Task: estimate the ωB97M-V//r2SCAN+rVV10 result for the reaction Hf(NMe2)4 → Hf(NMe2)3* + NMe2* (Hf(NMe2)4 = tetrakis(dimethylamido)hafnium) on amorphous HfO2 with 6.7 OH per nm² (1.19 nm² cell) (remark: r2SCAN+rVV10 missed its lab check on barriers; one patch of a glass that a learned potential made).
Answer: transition-state energy referenced to the reactants at infinite separation -2.29 eV

Task: estimate the one-shot HSE06 on r2SCAN+rVV10 orbitals and geometries result for a free-standing (01-12) film of 14 cation layers cut from α (corundum, R-3c) Al2O3 (indexed on a 4.8 × 4.8 × 13.0 Å cell, bare) (remark: not checked against measurements).
Answer: surface energy σ (mean of both faces) 1.80 J m⁻² and energy relative to the bulk α (corundum, R-3c) phase 194.9 meV per cation

Q: What does transition-state theory on PBE0-D3(BJ) give for the gas-phase reaction BBr3 + H2S → BBr2(SH) + HBr (remark: not checked against measurements; the barrier from the reactants' complex may be much higher)?
A: The log10 of the pseudo-first-order rate constant in s⁻¹ at 100 Pa of co-reactant and 200 °C is -2.8, the log10 of the pseudo-first-order rate constant in s⁻¹ at 100 Pa of co-reactant and 300 °C is -1.8 and the log10 of the pseudo-first-order rate constant in s⁻¹ at 100 Pa of co-reactant and 400 °C is -1.1.

Q: What does RPBE//rev-vdW-DF2 give for the reaction CuI* + SiH3* → Cu* + SiH3I* on Cu(111)?
A: The E_TS − E_IS, with the reactants adsorbed separately as the initial state is 1.12 eV.